Task: estimate the B2GP-PLYP-D3(BJ)//ωB97X-D3(BJ) result for gaseous ZrMe⁻ (triplet, anion of: methylzirconium) (remark: the singlet is spin-contaminated, so the true gap is probably about twice this; spin-contaminated).
Answer: E(singlet) − E(triplet) 0.27 eV

Q: What does r2SCAN+rVV10 give for the 8-cation-layer unsupported (001) slab of anatase TiO₂ (space group I41/amd) (bare) (remark: not checked against measurements)?
A: The mean Bader charge of the cations in cation layer 1, counted inward from the surface and averaged over the two faces is 2.28 e, the mean Bader charge of the cations in cation layer 2, counted inward from the surface and averaged over the two faces is 2.36 e, the mean Bader charge of the cations in cation layer 3, counted inward from the surface and averaged over the two faces is 2.36 e and the mean Bader charge of the cations in cation layer 4, counted inward from the surface and averaged over the two faces is 2.36 e.